scalar-relativistic r2SCAN run on pair of neutral Fe and Cs atoms in vacuum, lowest-energy electronic state found finished: HOMO energy at 0.7 Å = -2.32 eV, HOMO energy at 0.8 Å = -3.86 eV, HOMO energy at 0.9 Å = -3.68 eV, HOMO energy at 1 Å = -3.87 eV, HOMO energy at 1.1 Å = -4.73 eV, HOMO energy at 1.2 Å = -5.06 eV
scalar-relativistic r2SCAN run on pair of neutral Si and In atoms in vacuum, lowest-energy electronic state found finished: HOMO energy at 2 Å = -4.58 eV, HOMO energy at 2.2 Å = -4.77 eV
scalar-relativistic r2SCAN run on pair of neutral Na and Au atoms in vacuum, lowest-energy electronic state found finished: HOMO energy at 0.6 Å = -6.38 eV, HOMO energy at 0.7 Å = -5.36 eV, HOMO energy at 0.8 Å = -4.62 eV, HOMO energy at 0.9 Å = -3.92 eV, HOMO energy at 1 Å = -3.52 eV, HOMO energy at 1.1 Å = -3.30 eV
scalar-relativistic r2SCAN run on an isolated pair of neutral Si atoms, lowest electronic state found finished: HOMO energy at 0.125 Å = -3.97 eV, HOMO energy at 0.15 Å = -4.34 eV, HOMO energy at 0.2 Å = -5.17 eV, HOMO energy at 0.25 Å = -5.94 eV, HOMO energy at 0.3 Å = -6.09 eV, HOMO energy at 0.35 Å = -5.25 eV
scalar-relativistic r2SCAN run on pair of neutral Xe and Lu atoms in vacuum, lowest-energy electronic state found finished: HOMO energy at 1.5 Å = -2.87 eV, HOMO energy at 1.6 Å = -2.91 eV, HOMO energy at 1.8 Å = -2.49 eV, HOMO energy at 2 Å = -2.39 eV, HOMO energy at 2.2 Å = -2.38 eV, HOMO energy at 2.4 Å = -2.38 eV
scalar-relativistic r2SCAN run on an isolated pair of neutral Cr and Rh atoms, lowest electronic state found finished: HOMO energy at 1.2 Å = -3.58 eV, HOMO energy at 1.3 Å = -3.65 eV, HOMO energy at 1.4 Å = -3.71 eV, HOMO energy at 1.5 Å = -3.74 eV, HOMO energy at 1.6 Å = -3.16 eV, HOMO energy at 1.8 Å = -3.79 eV
scalar-relativistic r2SCAN run on pair of neutral Ni and Te atoms in vacuum, lowest-energy electronic state found finished: HOMO energy at 2.2 Å = -5.20 eV
scalar-relativistic r2SCAN run on pair of neutral N and K atoms in vacuum, lowest-energy electronic state found finished: HOMO energy at 0.35 Å = -4.00 eV, HOMO energy at 0.4 Å = -3.95 eV, HOMO energy at 0.45 Å = -4.12 eV, HOMO energy at 0.5 Å = -4.89 eV, HOMO energy at 0.6 Å = -5.40 eV, HOMO energy at 0.7 Å = -4.77 eV
scalar-relativistic r2SCAN run on an isolated pair of neutral He and Cd atoms, lowest electronic state found finished: HOMO energy at 0.7 Å = -3.79 eV, HOMO energy at 0.8 Å = -3.73 eV, HOMO energy at 0.9 Å = -3.74 eV, HOMO energy at 1 Å = -3.86 eV, HOMO energy at 1.1 Å = -4.03 eV, HOMO energy at 1.2 Å = -4.21 eV
scalar-relativistic r2SCAN run on an isolated pair of neutral C and K atoms, lowest electronic state found finished: HOMO energy at 1.4 Å = -3.30 eV, HOMO energy at 1.5 Å = -3.11 eV, HOMO energy at 1.6 Å = -2.96 eV, HOMO energy at 1.8 Å = -2.93 eV, HOMO energy at 2 Å = -3.22 eV, HOMO energy at 2.2 Å = -3.37 eV
scalar-relativistic r2SCAN run on an isolated pair of neutral Mo and Hf atoms, lowest electronic state found finished: HOMO energy at 0.35 Å = -4.18 eV, HOMO energy at 0.4 Å = -2.25 eV, HOMO energy at 0.45 Å = -3.40 eV, HOMO energy at 0.5 Å = -4.22 eV, HOMO energy at 0.6 Å = -4.37 eV, HOMO energy at 0.7 Å = -4.67 eV
scalar-relativistic r2SCAN run on pair of neutral N and Br atoms in vacuum, lowest-energy electronic state found finished: HOMO energy at 1.5 Å = -5.96 eV, HOMO energy at 1.6 Å = -6.34 eV